Computed values

revTPSS run on monoclinic Cs3Mg3Br7Cl2 (No. 12) (remark: doubtful: it includes the strain energy of another functional's geometry) finished: formation energy from the elements = -1.9 eV atom⁻¹
DFT (PBEsol) run on monoclinic Ag3In2BiO6 (No. 12), Bi_i⁰, 36-atom simulation cell finished: largest displacement of a host atom = 1.464 angstrom
r2SCAN meta-GGA run on hcp Cd, (0001) face, thickness t = 10.6 Å (remark: doubtful) finished: density of states N(E) averaged over approximately EF ± 0.2 eV = 0.225 states/eV per atom
DFT (PBE) run on zinc blende CdO, (110) face, thickness t = 5.5 Å finished: electron affinity = 4.8 eV
DFT (PBE) run on trigonal Zr3CN2 (No. 164), V_Zr⁰ (next to 3 C and 3 N), 24-atom simulation cell finished: density of states N(E) averaged over approximately EF ± 0.4 eV = 0.182 states/eV per atom
r2SCAN meta-GGA run on cubic BaPtP (No. 198), Te_P, with 25% tellurium finished: lattice parameter a = 6.724 angstrom, avg. dopant–NN distance (3 neighbors) = 2.743 angstrom, relative variation of the volume per atom = 7.337 %
PET-OMAD-S+D3(BJ) (machine-learned potential) run on orthorhombic Hg2GeO4 (No. 70), two-dimensional crystal, 1 monolayer (remark: doubtful: it relaxed to a cell whose proportions differ from the given one's by over 8%) finished: cleavage energy Ecl = 1.1 J/m^2
PBE+D3(BJ) run on Pt3S2Se4 (C2/m), sheet, 1 layer finished: formation energy from the elements = -0.3 eV atom⁻¹
revPBE+D3 run on CsCl-type CsI (No. 221), (110) face, thickness t = 6.6 Å finished: electron affinity = 1.4 eV [experiment: CsI (Pm-3m): electron affinity = 0.1 eV]
DFT (PBE) run on monoclinic In2Ga3AlP6 (No. 5) finished: effective mass of electrons = 0.10 mₑ
DFT (PBE) run on tetragonal Ca2Ge (No. 139), V_Ca⁰, 24-atom supercell at +1.5% equibiaxial strain parallel to (001), Ca-rich growth conditions finished: E_form = 2.7 eV
DFT (PBE) run on monoclinic CoAuSe4 (No. 14) finished: lattice parameter a = 6.516 angstrom, b-axis lattice constant = 6.001 angstrom, c lattice constant = 6.040 angstrom, ρ = 8.053 g/cc, mean nearest-neighbor separation = 2.451 angstrom, β (conventional cell) = 93.17 deg